First-principles data

r²SCAN+rVV10 run on β-Si3N4(0001) with 6.0 NH2 and 6.0 NH per nm², reaction N-ZrCl3* + NH3 → N-ZrCl2(NH2)* + HCl (co-reactant's ligand exchange; following N-H* + ZrCl4 → N-ZrCl3* + HCl; the grafted Zr is bonded to one N and three NH2 of the surface), 1.50 nm² cell finished: new Zr-N bond length in the product = 2.08 Å